Ga2SbP (Pmc21) by HSE → energy relative to the composition-weighted average of GaP and GaSb in their P63mc forms 50.87 meV/atom